Computed values

compound; space group; case; theory; remark; result
MgCu2GeTe4; I-42m; at 8 GPa; LDA; -; atomic volume 24.3 Å^3/atom
GeSi2; I4_1/amd; -; PET-OMat-S (machine-learned potential); -; "Tr(κ_L)/3 at 300 K 62.86 W m⁻¹ K⁻¹; κ_lat ⊥ c at 300 K 73.86 W m⁻¹ K⁻¹; c-axis phonon thermal conductivity κ_ph at T = 300 K 40.86 W m⁻¹ K⁻¹; directionally averaged lattice thermal conductivity at 300 K without isotope scattering 72.52 W m⁻¹ K⁻¹"
Hf3S4Se2; P3m1; -; PBEsol+SOC; -; electron band mass 0.55 mₑ
SrCu2Al; C2/m; -; r²SCAN; -; "unit-cell parameter a 7.430 Å; cell length b 4.288 Å; c-axis lattice parameter 5.858 Å; mass density 4.754 g/cm³; mean nearest-neighbour (NN) spacing 2.612 Å; mean separation ⟨d⟩ between strontium and its 14 closest neighbors 3.437 Å"
Sr2AgAuCu2Si4; C222; -; r²SCAN; -; atomic volume 18.7 Å^3/atom
Ba2Ca6Zn3Ag; I4mm; -; HSE; -; ΔH_f -0.13 eV atom⁻¹
ordered Sn0.25Ge0.75S; P3m1; -; PET-OMat-S (machine-learned potential); doubtful: it includes the strain energy of another functional's geometry; ΔH_f -0.25 eV atom⁻¹
In5Ga2P5As2; R3m; +1.5% biaxial strain in the (0001) plane, other dimensions held; RS-DDH; -; calculated band gap 0.59 eV
Y3Zr3Sb2As4; P-1; -; HSE12; -; atomic volume 23.5 Å^3/atom
TaPd2Ni; P4/mmm; -1.2% biaxial strain in the (001) plane; EAM (force field); "doubtful: it relaxed to a cell whose proportions differ from the given one's by over 8%; without LO-TO splitting"; highest Γ-point phonon frequency 244 cm^-1
Ag2InGaSe4; I-4; -; PET-MAD-S 1.6 (machine-learned potential); -; "Tr(κ_L)/3 at 300 K 0.837 W m⁻¹ K⁻¹; κ_lat ⊥ c at 300 K 0.879 W m⁻¹ K⁻¹; c-axis phonon thermal conductivity κ_ph at T = 300 K 0.752 W m⁻¹ K⁻¹; directionally averaged lattice thermal conductivity at 300 K without isotope scattering 0.839 W m⁻¹ K⁻¹"
AuGeTe4; C2/m; -1.2% biaxial strain in the (010) plane; r²SCAN; -; lowest zone-center optical phonon frequency (negative if imaginary) -29.44 cm^-1
ZrSnSSe3; P3m1; -; r²SCAN+D3(BJ); -; calculated band gap 0.88 eV
BaRu2C2; I4/mmm; on the lattice of BaFe2C2; r²SCAN; without LO-TO splitting; highest Γ-point phonon frequency 553 cm^-1
Pt2CuIn; Cmmm; -; GGA-PBEsol; -; "density of electronic states g(E) within roughly 0.2 eV on either side of the Fermi level 0.307 states/eV per atom; avg. Fermi velocity v_F 7.876 10⁵ m/s; G_H 64.29 GPa; Young's modulus (Voigt–Reuss–Hill average) 173.7 GPa; directionally averaged bare plasma frequency 6.053 eV; ⟨ρλ⟩ (orientational average) 11.44 10⁻¹⁶ Ω m²"
NiAg2Si; I-4m2; -; GGA-PBEsol; without LO-TO splitting; highest Γ-point phonon frequency 221 cm^-1